First-principles data

When Cs2K2ZnSb2 (space group R-3m) is calculated with SevenNet-0 (machine-learned potential), the bulk modulus is 7 GPa.

We ran LDA on a neutral Ge vacancy in Ti5Ge2Sb (space group I4/mcm) (32-atom cell) and found that its density of states within about 0.4 eV of the Fermi level is 1.098 states/eV per atom.

We ran r²SCAN on MgZn2S2Se (space group Imm2) and found that its volume is 21.6 Å³ per atom.

When V_Sr^× in SrSi2 (space group R-3m) (24-atom cell) is calculated with r²SCAN, the density of states within about 0.4 eV of the Fermi level is 0.220 states/eV per atom.